Computed values

Calculations on fluorine-assisted abstraction HCOOH* + F* → HCOO* + HF* on Mo(110) precovered with 10.7 F per nm² (1.12 nm² of surface per periodic cell) with harmonic transition-state theory on RPBE//rev-vdW-DF2 (remark: the layer rearranges into a higher form than its reference, and a lower one may exist; the layer has a lower arrangement that the search missed) yield a log10 of the forward rate constant in site⁻¹ s⁻¹ at 200 °C and unit coverages of 6.3, a log10 of the forward rate constant in site⁻¹ s⁻¹ at 300 °C and unit coverages of 7.4 and a log10 of the forward rate constant in site⁻¹ s⁻¹ at 400 °C and unit coverages of 8.1.

With harmonic transition-state theory on optB88-vdW//rev-vdW-DF2, we obtain for the conversion of surface-bound Me-amd and N2H4 into surface-bound HMe-amd and NH2NH on ruthenium (10-15) (HMe-amd: N,N'-dimethylacetamidine, Me-amd: N,N'-dimethylacetamidinate) (remark: the same calculation in rev-vdW-DF2 missed its lab check on barriers) a log10 of the forward rate constant in site⁻¹ s⁻¹ at 200 °C and unit coverages of 2.8, a log10 of the forward rate constant in site⁻¹ s⁻¹ at 300 °C and unit coverages of 4.2, a log10 of the forward rate constant in site⁻¹ s⁻¹ at 400 °C and unit coverages of 5.3 and a log10 of the reverse rate coefficient in s⁻¹ per surface site at 300 °C, for unit coverages of the reacting species of 5.7.

Calculations on the reaction N2H4* → NH2NH* + H* on Rh(111) precovered with 1.9 acac per nm² (1.57 nm² cell, acac: acetylacetonate) with harmonic transition-state theory on optB88-vdW//rev-vdW-DF2 (remark: the same calculation in rev-vdW-DF2 missed its lab check on clean surfaces' barriers; the barrier may be too high, as the path starts above the reactants' lowest state) yield a log₁₀ of the forward rate constant kf (s⁻¹) at 200 °C of 2.0, a log₁₀ of the forward rate constant kf (s⁻¹) at 300 °C of 4.1, a log₁₀ of the forward rate constant kf (s⁻¹) at 400 °C of 5.6 and a log10 of the reverse rate coefficient in s⁻¹ per surface site at 300 °C, for unit coverages of the reacting species of 4.3.

Calculations on CH3C(CH3)NC(CH3)NC(CH2)CH2* + O* -> CH3C(CH2)NC(CH3)NC(CH2)CH2* + OH* on Cu (111) with harmonic transition-state theory on rev-vdW-DF2 (remark: this method missed its lab check on barriers) yield a log10 of the forward rate constant in site⁻¹ s⁻¹ at 200 °C and unit coverages of 10.7, a log10 of the forward rate constant in site⁻¹ s⁻¹ at 300 °C and unit coverages of 10.9, a log10 of the forward rate constant in site⁻¹ s⁻¹ at 400 °C and unit coverages of 11.0 and a log10 of the reverse rate coefficient in s⁻¹ per surface site at 300 °C, for unit coverages of the reacting species of 7.1.

Calculations on the reaction Ir(EtCp)(chd)* + O* → Ir(cyclo[CH2CHCHCHCHCH])(EtCp)* + OH* on Ir(111) precovered with 7.4 O per nm² (1.61 nm² cell, chd: 1,3-cyclohexadiene) with harmonic transition-state theory on r2SCAN+rVV10//rev-vdW-DF2 (remark: the same calculation in rev-vdW-DF2 missed its lab check on clean surfaces' barriers; includes a transfer of charge that depends on the cell, and is probably overstated; an adsorbed state may be short-lived; the barrier may be too high, as the path starts above the reactants' lowest state; may be too fast, as any rise to the separated fragments isn't counted) yield a log10 of the forward rate constant in site⁻¹ s⁻¹ at 200 °C and unit coverages of 2.2, a log10 of the forward rate constant in site⁻¹ s⁻¹ at 300 °C and unit coverages of 4.0 and a log10 of the forward rate constant in site⁻¹ s⁻¹ at 400 °C and unit coverages of 5.3.